amorphous SnO2, reaction Sn-O + HF → Sn-F + H-O of one molecule with one Sn-O bond, at one 2.05 Å bond picked for a low transition state, with the attacked Sn bonded to 5 O, and the leaving O to 3 Sn at angles of 106° and 126° to the bond, in the product
functional: r²SCAN+rVV10
remark: a learned potential made the glass; other bonds change too; the molecule falls apart with no barrier; the attacked bond doesn't fully break
distance between the attacked Sn and the leaving O: 2.28 Å
distance between the attacked Sn and the F of the molecule: 2.31 Å
internuclear distance r from the transferred H to the F of the attacking molecule: 1.79 Å
O(leaving)–H(transferred) distance: 0.98 Å